* AlHSe in Pnma: r2SCAN+rVV10 calculated lowest direct bandgap 2.88 eV
* Sr2ScNbO6 in I4/m: HSE06 calculated lowest direct bandgap 4.58 eV
* HgTa2O6 in P4_2/mnm: HSE06 calculated lowest direct bandgap 3.99 eV
* Mg2ZnN2 in P3m1: HSE06 calculated lowest direct bandgap 1.84 eV
* Al2(BO3)F3 in R32: HSE06 calculated lowest direct bandgap 9.05 eV
* Cs2PbF6 in Fm-3m: HSEsol calculated lowest direct bandgap 6.08 eV, calculated density 4.97 g/cc, decomposition energy (negative if stable) 24 meV/atom
* cubic MgZrF6: HSE06 calculated lowest direct bandgap 9.23 eV, calculated density 2.99 g/cc, decomposition energy (negative if stable) -51 meV/atom
* BiCdWO4(AsO4) in I-4: HSE06 calculated lowest direct bandgap 4.45 eV, calculated band gap including spin-orbit coupling 3.77 eV, calculated density 7.82 g/cc, decomposition energy (negative if stable) 32 meV/atom
* CsCaBi in Pnma: HSEsol calculated lowest direct bandgap 1.72 eV, calculated density 5.23 g/cc, decomposition energy (negative if stable) 62 meV/atom
* LaAs2 in P2_1/c: HSE06 calculated lowest direct bandgap 1.23 eV
* In2CrTe4 in I4/m: HSE06 calculated lowest direct bandgap 1.83 eV
* Rb2MgBeF6 in Fm-3m: r²SCAN calculated lowest direct bandgap 8.48 eV
* K2NbO3F in I4mm: HSE06 calculated lowest direct bandgap 3.97 eV
* Cr2TeO6 in P42/mnm: r²SCAN calculated lowest direct bandgap 1.73 eV
* BiF3 in R-3: r2SCAN+D4 calculated lowest direct bandgap 5.41 eV
* MgSnSe3 in P4_2/mnm: HSE06 calculated lowest direct bandgap 1.99 eV
* RbI3 in Pnma: HSE06 calculated lowest direct bandgap 2.69 eV
* K2MgSn in Cmcm: HSE06 calculated lowest direct bandgap 0.77 eV
* InCl in P4/nmm: HSE06 calculated lowest direct bandgap 2.15 eV
* NaLi2AlF6 in P-1: HSE06 calculated lowest direct bandgap 10.37 eV
* NaHfON in P3m1: HSE06 calculated lowest direct bandgap 5.05 eV
* MgPdO2(OH)2 in Pm: HSE06+D3 calculated lowest direct bandgap 3.27 eV, calculated density 5.05 g/cc, decomposition energy (negative if stable) 28 meV/atom
* Sr3Lu2O2F8 in C2/m: HSE06 calculated lowest direct bandgap 6.21 eV
* B8Se12S3I6 in P-6c2: HSE06 calculated lowest direct bandgap 1.90 eV